{"compound": "Bi6 C20 In8 Pb5 Sn1 Te1 Ti8 Zr28", "space_group": "Cm, No. 8", "method": "r2SCAN", "mean atomic volume [Å³ per atom]": 19}
{"compound": "Au1 Ca2 Pd1", "space_group": "Amm2, No. 38", "method": "r2SCAN", "mean atomic volume [Å³ per atom]": 24}
{"compound": "As32 Be1 Mg15 Si15 Sn1", "space_group": "P1, No. 1", "method": "r2SCANh", "mean atomic volume [Å³ per atom]": 23}
{"compound": "Ni2 Pd1 Pt2", "space_group": "R3̄m, No. 166", "method": "r2SCAN", "mean atomic volume [Å³ per atom]": 14}
{"compound": "KRh2GeAs", "space_group": "Cmcm", "method": "r2SCAN", "mean atomic volume [Å³ per atom]": 22}
{"compound": "La2 O9 Ti3", "space_group": "C2/m, No. 12", "method": "r2SCAN", "mean atomic volume [Å³ per atom]": 12}
{"compound": "Cu1 F48 N8 O16 P7", "space_group": "Cmmm, No. 65", "method": "HSE06+D3", "mean atomic volume [Å³ per atom]": 12}
{"compound": "Ag2 F4 O2 Te1", "space_group": "Pbcn, No. 60", "method": "r2SCAN", "mean atomic volume [Å³ per atom]": 15}
{"compound": "Ga4 Sb3 Se4", "space_group": "P312, No. 149", "method": "r2SCAN+D4", "mean atomic volume [Å³ per atom]": 30}
{"compound": "C₄H", "space_group": "P3̄m1, No. 164", "method": "r2SCAN+rVV10", "mean atomic volume [Å³ per atom]": 6}
{"compound": "Ba6Mo5O20(AsO4)", "space_group": "P-1", "method": "r2SCAN", "mean atomic volume [Å³ per atom]": 17}
{"compound": "Bi1 Li1 Sr2 Te1", "space_group": "P6₃/mmc, No. 194", "method": "r2SCAN+rVV10", "mean atomic volume [Å³ per atom]": 32}
{"compound": "SrNdAlGeO6", "space_group": "C2/c", "method": "r2SCAN", "mean atomic volume [Å³ per atom]": 11}
{"compound": "Ir1 Pd2 Sb1 Te2", "space_group": "Pnma, No. 62", "method": "PBEsol", "mean atomic volume [Å³ per atom]": 21}
{"compound": "C7 Pt2 Ta8", "space_group": "P3̄m1, No. 164", "method": "r2SCAN", "mean atomic volume [Å³ per atom]": 12}
{"compound": "NbNi2", "space_group": "Immm", "method": "revTPSS", "mean atomic volume [Å³ per atom]": 13}
{"compound": "Be1 Mo1 Tc2", "space_group": "Fm3̄m, No. 225", "method": "r2SCAN", "mean atomic volume [Å³ per atom]": 13}
{"compound": "Mo15 Os1 W16", "space_group": "Immm, No. 71", "method": "r2SCAN", "mean atomic volume [Å³ per atom]": 16}
{"compound": "As1 Mo1 Si1", "space_group": "Pnma, No. 62", "method": "LDA", "mean atomic volume [Å³ per atom]": 15}
{"compound": "Cd1 Cs1 P1 Se2 Th1", "space_group": "Cmcm, No. 63", "method": "r2SCAN+rVV10", "mean atomic volume [Å³ per atom]": 31}
{"compound": "Sb1 Sc1 Zn1 Zr5", "space_group": "Pmm2, No. 25", "method": "r2SCAN+rVV10", "mean atomic volume [Å³ per atom]": 21}
{"compound": "CHP", "space_group": "R3m, No. 160", "method": "r2SCAN+rVV10", "mean atomic volume [Å³ per atom]": 11}
{"compound": "Ta6Nb4O22BrF3", "space_group": "P1", "method": "r2SCAN+D4", "mean atomic volume [Å³ per atom]": 15}
{"compound": "Ta4SeS7", "space_group": "P-3m1", "method": "r2SCAN+rVV10", "mean atomic volume [Å³ per atom]": 20}